Al2Ga2BN5 in Imm2 by DFT-PBEsol => VRH shear modulus G 123.4 GPa, E_Hill 311.4 GPa, Poisson's ratio (Hill) 0.262, Vickers hardness (empirical model) 18.63 GPa